DFT results

FeIn (P4/mmm) (double counting: fixed, bands: r2scan, kelvin: 600) was studied in r²SCAN+DMFT at 600 K with a fixed double counting, paramagnetic, with an assumed rate for phonons, where its resistivity at 600 K by DMFT equals 210 μΩ cm and its paramagnet's Seebeck coefficient at 600 K by DMFT equals -7 μV/K.